Computed values

Task: estimate the Stillinger-Weber (force field) result for HgCdTe2 [Fdd2].
Answer: mean atomic volume 33.8 Å³ per atom

Task: estimate the DFT-PBEsol result for AgCu2Cl3 [I-4m2].
Answer: lattice parameter a 3.774 angstrom, lattice parameter c 17.30 angstrom, volumetric mass density 4.599 g cm⁻³, mean nearest-neighbour distance 2.336 angstrom and shortest interatomic distance 2.292 angstrom